Si: the Si(001) surface with 1 F added and 3 Si removed, structure fa6202 by PBEsol => energy relative to the starting structure -0.08 eV
In2O3: In2O3 with 2 F and 1 H added, in charge state −1, structure f12803 by PBEsol => energy relative to the starting structure 0.06 eV
MoS2: monolayer MoS2 with 2 Ni and 1 Re added, and 1 Mo and 1 S removed, structure 36710b by PBEsol => energy relative to the starting structure 0.18 eV
HfO2: monoclinic HfO2 with 1 O and 4 H added, in charge state +2, structure f694bc by DFT (r2SCAN) => energy relative to the starting structure -0.77 eV